Calculated properties

[r2SCAN] ZnBi2SiO6 (R3): electron band mass = 0.56 m_0
[PBE] 3C-SiC (F-43m), -2% biaxial strain in the (111) plane: E(ε) − E(0) = 16.12 meV/atom, mean in-plane stress σ_∥ (positive = tensile) = -12.52 GPa
[LDA] ordered Zr0.5Ti0.5O2 (Cmmm), +1.2% isotropic strain within the (001) plane: longest Ti–neighbour distance in the first coordination sphere = 1.979 angstrom, strain along the (001) plane normal = -0.791 %
[HSE06@PBE] Cs2Te3 (Cmc21), +2.25% shear deformation between [100] and [010]: computed E_gap = 1.09 eV
[PBE+D3(BJ)] ordered K0.75Li0.25Ge (Pnma): E_f = -0.28 eV atom⁻¹
[r²SCAN+rVV10] ordered PdNiSi0.5Ge1.5 (Pm): computed E_gap = 0.00 eV
[PBE] Ge3Si3N8 (R-3m): hole conductivity effective mass (directional harmonic mean) = 0.851 m_0
[GW (G0W0 from PBE)] ordered Sn0.25Si0.75C (P3m1), -3% isotropic strain within the (0001) plane: computed minimum vertical band gap = 2.961 eV
[PBEsol] CoPt2NiSi4 (Pm), +1.5% isotropic strain within the (001) plane: electronic density of states near the Fermi level (within about 0.2 eV) = 0.275 states/eV per atom, E(ε) − E(0) = 6.099 meV/atom, mean in-plane stress σ_∥ (positive = tensile) = 4.733 GPa
[PET-OMat-S (machine-learned potential)] Ta3Co8Al (C2/m) (remark: without LO-TO splitting): highest optical phonon frequency at Γ = 418 cm^-1
[PET-OMat-S (machine-learned potential)] PbMgTa2N4 (I-4m2) (remark: without LO-TO splitting): highest optical phonon frequency at Γ = 503 cm^-1
[PBEsol] AuBSi (P63/mmc), at the lattice parameters of AgBSi: electronic density of states near the Fermi level (within about 0.2 eV) = 0.178 states/eV per atom